crystal	case	method	remark	transition-state Bader charge of the reacting Si atom [e]	transition-state Bader charge of the reacting H atom [e]
methylated amorphous SiO2 with 2.8 Si-CH3/nm² and 1.4 OH/nm² (model of SiOCH)	reaction AcOH → OAc* + H* (by O-H scission, opening one of the surface's Si-O bonds; AcOH = acetic acid), lateral cell area: 1.45 nm²	r2SCAN+rVV10	one patch of a glass that a learned potential made; the slab may have a lower form	3.34	0.65